Computed values

Formula	System	Functional	Remark	Result
bare TiN(100) surface	C atom (bonded to 3 H and N; one of 2 alike) of intact adsorbed HNMe2, coverage = 0.86/nm2	r2SCAN ΔSCF on r2SCAN+rVV10 geometries	its lab check passed, but had no case like this; the hole is probably overscreened in this small cell	binding energy E_b of the carbon 1s level with respect to the Fermi energy after calibration to one experimental line 287.18 eV
amorphous Al2O3 bearing 7.2 fluorine atoms per square nanometer	C atom (bonded to O and Co; C-O 1.15 Å, C-Co 1.73 Å) of intact adsorbed CoCp(CO)2, coverage = 0.90/nm2	PBEsol ΔSCF on r2SCAN+rVV10 geometries	its lab check passed, but had no case like this; one small patch, and a learned potential made the glass; the surface is metastable, as it has a lower form; a bond of the surface opens	C 1s core-level binding energy (CLBE, from the surface's pre-adsorption vacuum level, aligned to one measured peak) 293.47 eV
hydroxylated monoclinic ZrO2(-111), with 4.5 bridging OH per nm²	C atom (in C5H6OZr; bonded to H, 2 C and Zr; one of 5 alike) of the adsorbed product of the step (O)2Zr(C5H5)(NMe2)* + H2O → (O)2Zr(C5H5)(OH)* + HNMe2 (earlier: ZrCp(NMe2)3 binds at O-H and loses NMe2 as HNMe2, then the grafted group loses NMe2 as HNMe2 to another O-H), coverage 0.75 per nm²	r2SCAN ΔSCF on r2SCAN+rVV10 geometries	its lab check passed, but had no case like this; the product may have lower forms	C 1s core-level binding energy (CLBE, from the surface's pre-adsorption vacuum level, aligned to one measured peak) 289.25 eV
gaseous (dimethylamino)silane (SiH3(NMe2))	C atom (bonded to 3 H and N; one of 2 alike), free molecule	r2SCAN ΔSCF on r2SCAN+rVV10 geometries	-	C 1s XPS binding energy on the vacuum scale with single-line experimental calibration 291.55 eV; C 1s binding energy shift relative to C bonded to 4 H in gas-phase CH4 0.71 eV; C 1s XPS shift due to initial-state effects, relative to C with 4 bonded H neighbors in CH4 vapor 1.27 eV; electronic relaxation part of the carbon 1s XPS shift, referenced to C attached to 4 H in CH4 vapour -0.56 eV